First-principles data

[r2SCAN] ordered Nb₃Sn₀.₂₅Ge₀.₇₅(211) slab (Fm3̄, no. 202): electron work function = 3.84 eV
[r2SCAN] ScHfAu₄(110) slab (P4/mmm, no. 123): electron work function = 4.45 eV
[r2SCAN+rVV10] HgCd₂(110) slab (I4/mmm, no. 139): electron work function = 3.99 eV
[r2SCAN] TiTaRe2 (R-3m), (11-20) surface: electron work function = 4.74 eV
[r2SCAN] La2AlI2 (P-3m1), (0001) surface: electron work function = 4.37 eV
[r2SCAN] A15 Ta₃Ge(310) slab (Pm3̄n, no. 223): electron work function = 4.03 eV
[r2SCAN+rVV10] Ta₅AlSb₂(110) slab (I4/mcm, no. 140): electron work function = 4.37 eV
[r2SCAN] CaCu₂Si(0001) slab (P6₃/mmc, no. 194): electron work function = 2.70 eV